1. wurtzite GaN (space group P6_3mc, hexagonal), Sc_Ga-Be_Ga pair, net spin 1 μB at charge 0 and 0 μB at charge -1: HSE06 (remark: from an extrapolated curve; such barriers missed their lab check, and real ones can be far lower) Marcus electron-capture barrier, q = 0 0.69 eV, classical thermal barrier for hole capture from the 1D configuration-coordinate model, starting charge state -1 0.09 eV, hole capture barrier from Marcus theory (initial charge state -1) 0.08 eV
2. GeSe (amorphous), reaction Ge-Se + HF → Ge-F + H-Se of one molecule with one Ge-Se bond, at one 2.55 Å bond picked for a low transition state, with the attacked Ge bonded to 2 Se, and the leaving Se to 2 Ge at an angle of 107° to the bond: r2SCAN on r2SCAN+rVV10 geometries (remark: the same calculation in r2SCAN+rVV10 missed its lab check on reaction energies; a learned potential made the glass; the attacked bond doesn't fully break) reaction energy relative to the gas-phase molecule and the pristine glass (negative = exothermic) -0.04 eV
3. monoclinic ZrO2 (space group P2_1/c, monoclinic), Ni_Zr, net spin 2 μB at charge -2 and 1 μB at charge -3: HSE06 (remark: the carrier changes its orbital on the way; one vibration describes it poorly; such barriers missed their lab check, and real ones can be far lower) electron capture barrier E_b (classical, CCD, initial charge state q = -2) 0.45 eV
4. clean Pt(111), ordered monolayer of the sulfonic acid C18H38O3S (R-SO3H → RSO3* + ½ H2, R = octadecyl), 5 molecules per nm², 1 per cell: optB88-vdW on rev-vdW-DF2 geometries (remark: not checked against measurements; noisy by about 0.05 eV) substrate work function before coating 5.99 eV
5. reaction MoO2(acac)2* + H* → MoO2(acac)* + Hacac* on Mo(321) precovered with 7.8 H per nm², 1.67 nm² cell, Hacac: acetylacetone (enol), acac: acetylacetonate: rev-vdW-DF2 (remark: this method missed its lab check on clean surfaces' barriers; the barrier may be far too high, as the path may not begin at the reactant's lowest pose; DFT didn't follow the whole path) activation energy E_a (reference: reactants adsorbed separately) 1.71 eV
6. Si vacancy near the interface between SiO2 and relaxed Si0.5Ge0.5(001), 8.9 Å into the Si0.5Ge0.5 from interface 2, at a site bonded to 2 Ge + 2 Si: HSE06 (remark: one site in one model; one charge is only metastable; a nearby site is lower; a lower state of another sort isn't counted; this method missed its lab check; includes rebonding) vertical charge transition level above the Si0.5Ge0.5 VBM (charge -2 → -3) 1.33 eV, E(q = -3, geometry of q = -2) − E(q = -3, relaxed geometry) 0.29 eV, vertical charge transition level above the Si0.5Ge0.5 VBM (charge -3 → -2) 0.85 eV, E(q = -2, geometry of q = -3) − E(q = -2, relaxed geometry) 0.19 eV, configuration-coordinate difference ΔQ between the -2 and -3 charge states 10.2 amu^½ Å
7. the gas-phase dissociative electron attachment e⁻ + Ru(dmae) → Ru⁻ + dmae, dmae: 2-dimethylaminoethoxo: CCSD(T)//ωB97X-D3(BJ) (remark: not checked against measurements; a ground state's spin is unsure; spin-contaminated; an atom's spin-orbit lowering may be too small) thermodynamic threshold (T = 0 K) 2.40 eV
8. the reaction Ru(cymene)(chd)(g) + 43/3 O3(g) → Ru(s) + 16 CO2(g) + 11 H2O(g), chd: 1,3-cyclohexadiene, cymene: p-cymene: ωB97M-V with measured sublimation enthalpies (remark: this method missed its lab check) change in enthalpy on reaction, ΔH, at 298 K -119.59 eV
9. gas-phase dissociative ionization e⁻ + Mg(OH)(dmap) → Mg(OH)⁺ + dmap + 2 e⁻, dmap: 1-dimethylamino-2-propoxo: PBE0-D3(BJ)//ωB97X-D3(BJ) (remark: not checked against measurements) thermodynamic threshold (T = 0 K) 12.10 eV
10. β-Si3N4 (space group P63/m), Al on Si's site next to Si on N's site, charge +1, spin 1/2, on the N site with 3 Si at a mean 1.73 Å, about C1 symmetry, nucleus: Si with 4 N at 1.71 to 1.76 Å, 4.13 Å from the atom with the most spin: HSE06 (remark: this charge is never the stable one) ∫(ρ↑ − ρ↓) dV over the atom's Voronoi cell 0.008 electrons, site-projected net spin of s character (PAW sphere) 0.002 electrons, p-projected spin magnetization within the atom's PAW sphere 0.003 electrons, d-orbital spin population in the atom's PAW sphere 0.003 electrons
11. the reaction cyclo[C(CHCH)CCCHCH]* → CHCHCCHCHCC* on Al-terminated NiAl(100): r2SCAN+rVV10//rev-vdW-DF2 (remark: the same calculation in rev-vdW-DF2 missed its lab check) activation barrier relative to the adsorbed reactant 1.84 eV
12. zinc-blende ZnS (space group F-43m), Pd on Zn's site: DD-RSH-CAM highest stable charge state 1 e, minimum stable charge state -2 e
13. bare CoO(100), reaction Co(CH3COO)2* + 2 H* (on O) → Co vacancy holding 2 H + Co(CH3COO)2(g) at a top Co atom (originally bonded to 5 O), 1.42 nm² cell: RPBE//r2SCAN+rVV10 (remark: not checked against measurements; a structure isn't fully relaxed; another spin state is close in energy) etch product desorption energy 1.04 eV
14. cubic BAs (space group F-43m, cubic), C_As at the B core of the 90° Shockley partial dislocation, Burgers vector 1/6⟨112⟩, line along ⟨110⟩, glide plane (111), core structure: glide set, with the double-period reconstruction, one defect per 13.5 Å of line: r²SCAN nearest-neighbour distance of C in the bulk, charge state -1 1.72 Å, Löwdin charge of C in the bulk, charge state -1 -0.32 e
15. Si2CN4 (space group Aea2), Mo on C's site, with the pure elements as reservoirs: r2SCAN with HSE06 band edges (remark: not converged with the cell's size; not checked against measurements) defect formation energy at mid-gap 3.19 eV, lowest-formation-energy charge state at midgap 0.00 e
16. O-deficient site (V_O) with added H close to the a-HfO2/a-SiO2 interface, 2.7 Å into the amorphous HfO2 from interface 1: r²SCAN (remark: one site in one model; shallow levels aren't counted; the passivant doesn't stay bonded at the defect; a nearby site is lower; a lower state of another sort isn't counted; includes a wider rearrangement of the stack) equilibrium charge state for E_F = E_VBM of a-HfO2 3 e, q(E_F = E_CBM), a-HfO2 -1 e
17. Si impurity in a Σ5(001) twist boundary of FCC Ir, substituting for Ir, 2.71 solute atoms per nm²: r²SCAN minimum Si–Ir separation 2.34 Å, net Bader charge of the Si solute atom 1.30 e, normal expansion relative to the clean grain boundary -0.07 Å
18. nickel at the coincidence-lattice interface between the (0001) face of Ru and the (001) face of TiN, one solute atom per 1.01 nm², matched at 16:11 surface cells, rotated by 4.3°, TiN strained by 3.1% and -0.2%: r²SCAN (remark: this method missed its lab check; an idealized interface, with no sites tried inside the TiN) change in Griffith work of interfacial separation per solute atom (Rice-Wang, negative if embrittling), solute on the ruthenium fracture surface 0.75 eV, change in the Griffith work of interfacial separation due to the solute (solute on the Ru fracture surface) 0.12 J/m^2
19. Ru segregated to the coincidence interface between Mo(110) and N-terminated wurtzite AlN(000-1), one solute atom per 0.84 nm², matched at 6:5 surface cells, rotated by 19.5°, AlN strained by 1.4% and -0.6%: r²SCAN (remark: not checked against measurements; an idealized interface, with no sites tried inside the AlN) solute binding energy at the most stable site relative to a substitutional site in bulk Mo, negative if bound -0.62 eV
20. hydroxyl-terminated α-Al2O3(0001), 15.3 bridging OH per nm², reaction O-AlMe2* + N2O → O-AlMe(OMe)* + N2 (oxidant's insertion; following O-H* + AlMe3 → O-AlMe2* + CH4; the grafted Al is bonded to one O and one OH of the surface), 1.37 nm² cell: transition-state theory on r2SCAN+rVV10 (remark: not checked against measurements) lg(k/s⁻¹), adsorbed state → TS, at 300 °C -0.7, lg(k/s⁻¹), adsorbed state → TS, at 400 °C 1.1
21. a-InGaZnO4, metal with a share of the trapped electrons at an O vacancy holding one H (charge -1; with two electrons trapped on metals): LAK on r2SCAN geometries (remark: such values missed their lab check; a learned potential made the glass; some sites may ionize in a larger cell; some sites include a lasting rearrangement of the glass; most sites are probably less stable than at charge +1) average magnitude of C_Q(⁶⁷Zn) over 27 such Zn sites 22.1 MHz, minimum magnitude of the ⁶⁷Zn quadrupolar coupling constant C_Q over 27 sites where that atom is Zn 9.7 MHz, 27-site maximum of the magnitude of C_Q = eQV_zz/h for Zn-67 where the atom in question is Zn 49.1 MHz, standard deviation (1σ) of the magnitude of the ⁶⁷Zn quadrupolar coupling constant C_Q over 27 Zn sites 10.1 MHz, ⁶⁷Zn quadrupole coupling constant magnitude C_Q averaged over the 5 sites where the ⁶⁷Zn bonds to 2 O and 1 H 28.5 MHz, ⁶⁷Zn NQCC magnitude abs(C_Q), averaged over the 15 sites where it is bonded to 3 O 19.6 MHz
22. interstitial O in amorphous In-Ga-Zn oxide (In:Ga:Zn = 3:1:1), mean over 4 sites with 3 In around the defect's anion: HSE06 (remark: a learned potential made the glass; not checked against measurements; it may sooner change its charge at most sites; a lower hop is often missed) lowest single-hop barrier (charge -2, the spare oxide ion moves on) 0.90 eV
23. the reaction SiH4* + F* → SiH3* + HF* on Si-terminated Mo3Si(110) precovered with 17.7 F per nm², 1.35 nm² cell: rev-vdW-DF2 (remark: this method missed its lab check on clean surfaces' barriers; the surface itself rearranges; it may split as it lands; the layer rearranges into a higher form than its reference, and a lower one may exist; only an estimate, as no saddle converged) activation energy E_a (reference: reactants adsorbed separately) 2.58 eV
24. *CHCHCHCHC → *CCHCHCHC + *H on the Al/Ru-terminated RuAl(110) facet: harmonic transition-state theory on rev-vdW-DF2 (remark: this method missed its lab check on barriers) lg(k_rev/s⁻¹) at 300 °C, site-normalised, unit coverages 7.2